Computed values

Q: What does HSE06 give for molybdenum monophosphide (space group No. 194) (remark: doubtful: it includes the strain energy of another functional's geometry)?
A: The E − E(WC-type) is 69.27 meV atom⁻¹.

Task: estimate the HSE06 result for rock-salt tungsten mononitride (remark: doubtful: it includes the strain energy of another functional's geometry).
Answer: E − E(WC-type) 467.4 meV atom⁻¹